- (CH3)2NNH2 on PF3-precovered Ru(0001) (2.9 PF3/nm²), simulation cell of 1.02 nm² in the surface plane: rev-vdW-DF2 d(N_ads–Ru_surf), shortest 2.20 Å, internal C-N bond length of the adsorbate 1.48 Å, N–N bond length in the adsorbate 1.49 Å
- N(CH3)3 adsorbed on Al/Ru-terminated RuAl(110): rev-vdW-DF2 d(N_ads–Ru_surf), shortest 2.36 Å, d_max(C-N) within the adsorbate 1.49 Å